r²SCAN run on amorphous InGaZnO4, In atom (neighbours O at 2.11, 2.12, 2.17, 2.18, 2.24 and 2.51 Å; nearest metal Ga at 3.08 Å; 5.15 Å from the defect) at an O vacancy holding one H (charge 0; as H on metal; the missing O was bonded to 2 Ga and 1 Zn; nearest metals Zn at 1.8 Å, Ga at 1.9 Å, Ga at 1.9 Å, Zn at 3.2 Å and In at 3.3 Å) (remark: a learned potential made the glass; it may ionize in a larger cell; this form is never the stable one in HSE06) finished: atomic s spin population ρs in the PAW sphere = 0.008 electrons, p-orbital spin population in the atom's PAW sphere = 0.004 electrons, d-orbital spin population in the atom's PAW sphere = 0.000 electrons